DFT results

| Compound | Space group | Case | Functional | Near-Fermi-level density of states (DOS, window half-width ≈ 0.2 eV) [states/eV per atom] | Spin polarization near E$_{F}$ [%] | Largest single-site spin moment (m$_{max}$) [Bohr magnetons] |
|---|---|---|---|---|---|---|
| (001) Mn$_{3}$CoSi surface | #198 | film thickness 6.0 Å | HSE06 | 0.224 | 27.67 | 4.140 |